Crystal; Space group; Theory; Cell volume per atom [Å3/atom]
C6Mo3NbTa4; Pm; DFT (r2SCAN); 12